Formula, Space group, System, Method, Remark, Result
copper magnesium oxide (CuMg2O3), "C2/m, No. 12", -, HSE06, -, maximum on-site magnetic moment 0.73 Bohr magnetons; μ0M 0.00 T; min(E_non-FM) − EFM -52 meV per magnetic atom
Ag4(SO4)Te, P213, (111) surface, r²SCAN, may be polar, surface energy σ 0.5 J/m²
HfZrMnFeSi2, "Pmc21, No. 26", -, r²SCAN, -, mass density 7.82 g cm⁻³; decomposition energy ΔEd (compound minus competing phases) 16 meV per atom; atomisation energy per atom 5.59 eV/atom; DOS(EF) 0.43 per eV per atom
SrRhGe3, P4/nmm, -, r²SCAN, -, compression modulus 67 GPa
CaZr35, P-6m2, dilute Ca solute, r²SCAN, -, impurity solution enthalpy 1.09 eV; dopant ΔH_sol at saturation 1.09 eV; solute misfit volume ΔV 6.8 Å^3; binding energy of the impurity-vacancy pair 0.24 eV
cesium strontium niobium oxide (CsSr3Nb4O13), "P4/mmm, No. 123", -, r²SCAN, -, compression modulus 103 GPa
RuTaO5, P2/c, -, r²SCAN, -, mass density 7.61 g cm⁻³; decomposition energy ΔEd (compound minus competing phases) 21 meV per atom; atomisation energy per atom 6.10 eV/atom
tantalum vanadium nitride (Ta3VN4), "P-6m2, No. 187", (11-20) face, r²SCAN, -, work function Φ 4.7 eV
Fe2TaGa, Fm-3m, -, r²SCAN+rVV10, -, calculated minimum vertical gap between the valence and conduction bands 0.45 eV
barium gallium tantalum oxide (Ba2GaTaO6), "P-3m1, No. 164", -, HSE06, -, calculated minimum vertical gap between the valence and conduction bands 5.28 eV; calculated Eg^SOC 5.25 eV
RbYS2, R-3m, -, r²SCAN+rVV10, -, formation energy from the elements -2.2 eV/atom
Tl2Ag7Zn16Al7Te32, Cmm2, no spin, HSEsol, -, V/N 30 Å³ per atom